Computed values

A defect pair of a nitrogen substitutional on oxygen and a fluorine interstitial in bixbyite In2O3 (Ia-3, no. 206) (charge -1, spin 1/2, about C1 symmetry, nucleus: In with 5 O at 2.11 to 2.24 Å and 1 N at 2.19 Å, 2.19 Å from the atom with the most spin) was studied in r2SCAN on HSE06 geometries (remark: a lower, rearranged state exists; the isotropic part lacks core polarization), where its A_iso(¹¹⁵In) equals -159 MHz and its axial hyperfine parameter b for indium-115 (with A∥ = a + 2b) equals -2.68 MHz.

Antisite zinc on the gallium sublattice in InGaZnO4 (P2/m, no. 10) (Ga and Zn ordered in rows, charge 0, spin 1/2, about Cs symmetry, nucleus: In with 6 O at 2.15 to 2.25 Å, 3.15 Å from the atom with the most spin) was studied in PBEsol on HSE06 geometries (remark: the isotropic part lacks core polarization), where its A_iso(¹¹⁵In) equals -21.7 MHz and its axial hyperfine parameter b for indium-115 (with A∥ = a + 2b) equals -0.30 MHz.